Simulation summary

LAK on r²SCAN geometries predicts that an O atom (bonded to 2 In and 1 Ga; 3.49 Å from the defect) at interstitial H (charge -1; as H on metal; nearest metals Ga at 1.7 Å, Ga at 2.2 Å, In at 2.3 Å, In at 2.9 Å and Ga at 3.1 Å) in indium gallium oxide (amorphous, 1 In per 1 Ga) (remark: such values missed their lab check; a learned potential made the glass; usually not the lowest form at this charge; includes a lasting rearrangement of the glass) has a ¹⁷O quadrupole coupling constant (C_Q) of 4.00 MHz.

LAK on r²SCAN geometries predicts that an O atom (bonded to 2 In and 1 Ga; 3.75 Å from the defect) at interstitial H (charge +1; as a hydroxyl; nearest metals Zn at 2.4 Å, Zn at 2.5 Å, Zn at 2.6 Å, Ga at 2.6 Å and In at 2.6 Å) in a-InGaZnO₄ model prepared by cooling at 270 K/ps (remark: such values missed their lab check; a learned potential made the glass) has a ¹⁷O quadrupole coupling constant (C_Q) of 2.94 MHz.

r²SCAN with semicore states predicts that an O atom (bonded to 3 In and 1 Zn at 2.10 to 2.35 Å) in amorphous In-Ga-Zn oxide (In:Ga:Zn = 3:1:2) (defect-free, quenched sample 2) (remark: such values missed their lab check; a learned potential made the glass; the sign means little, as η is near 1) has a ¹⁷O quadrupole coupling constant (C_Q) of -1.34 MHz.

r2SCAN gives an O atom (bonded to 3 In and 1 Zn; 3.89 Å from the defect) at interstitial H (charge +1; as a hydroxyl; nearest metals Zn at 2.5 Å, In at 2.6 Å, Ga at 2.7 Å, In at 2.8 Å and Zn at 2.9 Å) in amorphous indium gallium zinc oxide with an atomic ratio of In:Ga:Zn = 1:1:4 (remark: such values missed their lab check; a learned potential made the glass) a ¹⁷O quadrupole coupling constant (C_Q) of 2.24 MHz and an EFG tensor asymmetry of 0.40.

HSE06 on r²SCAN geometries gives an O atom (bonded to 2 In and 2 Zn at 2.00 to 2.40 Å) in amorphous indium gallium zinc oxide with an atomic ratio of In:Ga:Zn = 1:1:2 (defect-free, quenched sample 2) (remark: such values missed their lab check; a learned potential made the glass) a ¹⁷O quadrupole coupling constant (C_Q) of -2.43 MHz.

HSE06 on r²SCAN geometries predicts that an O atom (bonded to 1 In and 2 Ga at 1.80 to 2.13 Å) in indium gallium oxide (amorphous, 1 In per 2 Ga) (defect-free, quenched sample 2) (remark: such values missed their lab check; a learned potential made the glass) has a ¹⁷O quadrupole coupling constant (C_Q) of 6.14 MHz.

r2SCAN gives an O atom (bonded to 4 In; 2.91 Å from the defect) at interstitial H (charge -1; as a hydroxyl; nearest metals In at 2.6 Å, In at 2.6 Å, In at 2.6 Å, In at 2.8 Å and In at 3.1 Å) in indium gallium oxide (amorphous, 3 In per 1 Ga) (remark: such values missed their lab check; a learned potential made the glass; it may ionize in a larger cell; metals trap two of the electrons, and in HSE06 such forms are almost never as stable as charge +1; includes a lasting rearrangement of the glass) a ¹⁷O quadrupole coupling constant (C_Q) of 2.54 MHz and an EFG tensor asymmetry of 0.42.

r2SCAN predicts that an O atom (bonded to 1 In and 2 Zn; to 1 In and 3 Zn without the defect; 2.95 Å from the defect) at an O vacancy holding one H (charge +1; as H on metal; the missing O was bonded to 1 In and 3 Zn; nearest metals Zn at 1.9 Å, Zn at 2.0 Å, In at 2.4 Å, Zn at 2.8 Å and Zn at 3.1 Å) in amorphous In-Zn oxide (In:Zn = 1:5) (remark: such values missed their lab check; a learned potential made the glass) has a ¹⁷O quadrupole coupling constant (C_Q) of 3.95 MHz and an EFG tensor asymmetry of 0.39.

HSE06 on r²SCAN geometries gives an O atom (bonded to 2 In and 1 Ga; 2.85 Å from the defect) at an O vacancy holding one H (charge -1; as H on metal; the missing O was bonded to 3 In and 1 Ga; nearest metals In at 1.8 Å, In at 2.4 Å, Ga at 2.6 Å, In at 3.5 Å and In at 3.6 Å) in amorphous indium gallium zinc oxide with an atomic ratio of In:Ga:Zn = 2:1:1 (remark: such values missed their lab check; a learned potential made the glass; it may ionize in a larger cell; metals trap two of the electrons, and in HSE06 such forms are almost never as stable as charge +1; includes a lasting rearrangement of the glass) a ¹⁷O quadrupole coupling constant (C_Q) of 5.17 MHz.

LAK on r²SCAN geometries gives an O atom (bonded to 1 In, 1 Ga and 1 Zn; 3.07 Å from the defect) at an O vacancy (charge 0; the missing O was bonded to 1 In, 1 Ga and 2 Zn; nearest metals Ga at 1.7 Å, In at 1.8 Å, Zn at 1.9 Å, Zn at 2.8 Å and Zn at 2.9 Å) in amorphous indium gallium zinc oxide with an atomic ratio of In:Ga:Zn = 5:1:6 (remark: such values missed their lab check; a learned potential made the glass) a ¹⁷O quadrupole coupling constant (C_Q) of 4.16 MHz.

r2SCAN predicts that an O atom (bonded to 3 In and 1 Zn; 3.25 Å from the defect) at an O vacancy (charge +2; the missing O was bonded to 4 In and 1 Zn; nearest metals Zn at 2.2 Å, In at 2.5 Å, In at 2.6 Å, In at 2.7 Å and In at 2.8 Å) in indium zinc oxide (amorphous, 5 In per 1 Zn) (remark: such values missed their lab check; a learned potential made the glass) has a ¹⁷O quadrupole coupling constant (C_Q) of -1.75 MHz and an EFG tensor asymmetry of 0.86.

r2SCAN gives an O atom (bonded to 4 In; 3.93 Å from the defect) at interstitial H (charge +1; as a hydroxyl; nearest metals Zn at 2.4 Å, Zn at 2.5 Å, Ga at 2.6 Å, In at 2.7 Å and In at 2.8 Å) in amorphous indium gallium zinc oxide with an atomic ratio of In:Ga:Zn = 4:2:3 (remark: such values missed their lab check; a learned potential made the glass; the sign means little, as η is near 1) a ¹⁷O quadrupole coupling constant (C_Q) of -2.33 MHz and an EFG tensor asymmetry of 0.91.

r2SCAN predicts that an O atom (bonded to 3 In; 3.39 Å from the defect) at an O vacancy (charge 0; the missing O was bonded to 3 In; nearest metals In at 1.7 Å, In at 2.0 Å, In at 2.6 Å, In at 3.8 Å and In at 3.8 Å) in a-In₂O₃ (remark: such values missed their lab check; a learned potential made the glass; it may ionize in a larger cell) has a ¹⁷O quadrupole coupling constant (C_Q) of 3.07 MHz and an EFG tensor asymmetry of 0.63.

HSE06 on r²SCAN geometries predicts that an O atom (bonded to 1 Ga and 2 Zn; 3.68 Å from the defect) at an O vacancy (charge +2; the missing O was bonded to 1 Ga and 2 Zn; nearest metals Ga at 1.8 Å, Zn at 2.1 Å, Zn at 2.2 Å, Ga at 3.2 Å and Zn at 3.5 Å) in gallium zinc oxide (amorphous, 1 Ga per 1 Zn) (remark: such values missed their lab check; a learned potential made the glass) has a ¹⁷O quadrupole coupling constant (C_Q) of 4.44 MHz.

r²SCAN with semicore states gives an O atom (bonded to 4 In at 2.14 to 2.40 Å) in amorphous indium gallium zinc oxide with an atomic ratio of In:Ga:Zn = 10:1:1 (defect-free, quenched sample 2) (remark: such values missed their lab check; a learned potential made the glass) a ¹⁷O quadrupole coupling constant (C_Q) of 3.70 MHz.

LAK on r²SCAN geometries gives an O atom (bonded to 2 In and 2 Zn; 3.83 Å from the defect) at an O vacancy (charge +2; the missing O was bonded to 2 In and 2 Zn; nearest metals In at 2.2 Å, Zn at 2.3 Å, Zn at 2.4 Å, In at 2.6 Å and Zn at 3.4 Å) in indium zinc oxide (amorphous, 1 In per 2 Zn) (remark: such values missed their lab check; a learned potential made the glass; includes a lasting rearrangement of the glass; the sign means little, as η is near 1) a ¹⁷O quadrupole coupling constant (C_Q) of -3.89 MHz.

r²SCAN with semicore states predicts that an O atom (bonded to 2 In and 1 Ga at 1.82 to 2.13 Å) in amorphous indium gallium zinc oxide with an atomic ratio of In:Ga:Zn = 3:1:1 (defect-free, quenched sample 3) (remark: such values missed their lab check; a learned potential made the glass) has a ¹⁷O quadrupole coupling constant (C_Q) of 4.20 MHz.

HSE06 on r²SCAN geometries gives an O atom (bonded to 3 Ga; 2.51 Å from the defect) at an O vacancy (charge +2; the missing O was bonded to 3 Ga; nearest metals Ga at 2.1 Å, Ga at 2.6 Å, Ga at 2.7 Å, Ga at 3.1 Å and Ga at 3.4 Å) in indium gallium oxide (amorphous, 1 In per 5 Ga) (remark: such values missed their lab check; a learned potential made the glass; includes a lasting rearrangement of the glass) a ¹⁷O quadrupole coupling constant (C_Q) of 7.04 MHz.

LAK on r²SCAN geometries predicts that an O atom (bonded to 3 Ga; 3.65 Å from the defect) at an O vacancy (charge +2; the missing O was bonded to 3 Ga; nearest metals Ga at 2.4 Å, Ga at 2.4 Å, Ga at 3.0 Å, Ga at 3.2 Å and Ga at 3.5 Å) in a-Ga₂O₃ (remark: such values missed their lab check; a learned potential made the glass; includes a lasting rearrangement of the glass) has a ¹⁷O quadrupole coupling constant (C_Q) of 4.15 MHz.

r2SCAN gives an O atom (bonded to 3 Ga and 1 Zn; to 2 Ga and 1 Zn without the defect; 2.98 Å from the defect) at interstitial H (charge -1; as a hydroxyl; nearest metals Ga at 2.3 Å, Zn at 2.4 Å, Ga at 2.5 Å, Ga at 2.6 Å and Ga at 2.7 Å) in amorphous Ga-Zn oxide (Ga:Zn = 5:1) (remark: such values missed their lab check; a learned potential made the glass; metals trap two of the electrons, and in HSE06 such forms are almost never as stable as charge +1; includes a lasting rearrangement of the glass; the sign means little, as η is near 1) a ¹⁷O quadrupole coupling constant (C_Q) of -1.49 MHz and an EFG tensor asymmetry of 0.95.

HSE06 on r²SCAN geometries predicts that an O atom (bonded to 3 In; 2.91 Å from the defect) at an O vacancy (charge 0; the missing O was bonded to 3 In; nearest metals In at 1.7 Å, In at 1.8 Å, In at 2.8 Å, In at 3.3 Å and In at 3.7 Å) in indium zinc oxide (amorphous, 2 In per 1 Zn) (remark: such values missed their lab check; a learned potential made the glass) has a ¹⁷O quadrupole coupling constant (C_Q) of 2.86 MHz.

r2SCAN gives an O atom (bonded to 2 In and 2 Zn; 3.14 Å from the defect) at interstitial H (charge -1; as H on metal; nearest metals Zn at 1.6 Å, Zn at 1.9 Å, In at 2.7 Å, Zn at 2.9 Å and Zn at 2.9 Å) in indium zinc oxide (amorphous, 1 In per 3 Zn) (remark: such values missed their lab check; a learned potential made the glass; usually not the lowest form at this charge; includes a lasting rearrangement of the glass) a ¹⁷O quadrupole coupling constant (C_Q) of 4.27 MHz and an EFG tensor asymmetry of 0.89.

r2SCAN predicts that an O atom (bonded to 1 Ga and 2 Zn; 3.29 Å from the defect) at an O vacancy holding one H (charge -1; as H on metal; the missing O was bonded to 4 Zn; nearest metals Zn at 1.6 Å, Zn at 1.8 Å, Zn at 1.9 Å, Zn at 2.1 Å and Zn at 2.9 Å) in gallium zinc oxide (amorphous, 1 Ga per 2 Zn) (remark: such values missed their lab check; a learned potential made the glass; it may ionize in a larger cell; metals trap two of the electrons, and in HSE06 such forms are almost never as stable as charge +1) has a ¹⁷O quadrupole coupling constant (C_Q) of -5.78 MHz and an EFG tensor asymmetry of 0.86.

HSE06 on r²SCAN geometries predicts that an O atom (bonded to 1 In, 1 Ga and 1 Zn at 1.81 to 2.17 Å) in amorphous indium gallium zinc oxide with an atomic ratio of In:Ga:Zn = 5:1:3 (defect-free, quenched sample 1) (remark: such values missed their lab check; a learned potential made the glass) has a ¹⁷O quadrupole coupling constant (C_Q) of 4.34 MHz.